r²SCAN gives an O atom (bonded to 1 Ga and 3 Zn; 3.70 Å from the defect) at interstitial H (charge +1; as a hydroxyl; nearest metals Ga at 2.3 Å, Zn at 2.4 Å, Zn at 2.5 Å, Ga at 2.7 Å and Ga at 2.8 Å) in amorphous Ga-Zn oxide (Ga:Zn = 1:1) (remark: not checked against measurements; a learned potential made the glass; without the cell's charged background, about 0.2 eV higher per unit of positive charge; with the core hole its sign may differ) a ΔE$_B$(O 1s, initial state) with respect to the pristine-film O average of 0.87 eV and an initial-state O 1s core-level binding energy shift relative to the same atom in the defect-free structure of 0.35 eV.

r²SCAN predicts that an O atom (bonded to 3 In and 1 Zn; 3.36 Å from the defect) at an O vacancy with one H 3.8 Å away (charge -1; as H on metal; the missing O was bonded to 3 In and 1 Zn; the metals nearest to the vacant site are Zn at 1.8 Å, In at 1.8 Å, In at 2.2 Å, Zn at 2.9 Å and In at 3.2 Å) in amorphous indium zinc oxide with an atomic In:Zn ratio of 2:1 (remark: not checked against measurements; a learned potential made the glass; it may ionize in a larger cell; metals trap two of the electrons, and in HSE06 such forms are almost never as stable as charge +1; without the cell's charged background, about 0.2 eV higher per unit of positive charge; with the core hole its sign may differ) has a ΔE$_B$(O 1s, initial state) with respect to the pristine-film O average of 0.30 eV and an initial-state O 1s core-level binding energy shift relative to the same atom in the defect-free structure of 0.10 eV.